Compound	Symmetry	Theory	Result
BaMn6N6Sr2	R-3	r²SCAN+rVV10	maximum local magnetic moment 3.42 μB; magnetisation μ_0M 0.00 T; lowest energy among non-FM spin configurations, referenced to FM -598 meV per magnetic atom
K2CrS2F4	C2/m	r²SCAN+rVV10	density ρ 2.80 g/cc; ΔE vs. competing phases 105 meV/atom; E_coh 4.04 eV atom⁻¹
HgIr2O6	C2/m	r²SCAN linear response	linear-response magnon bandwidth W 352 meV; Curie-Weiss temperature from linear response 110 K; magnon velocity from linear response 51.6 km s⁻¹
Ag2BaSe4Si	I-42m	r2SCAN	E_f -0.93 eV atom⁻¹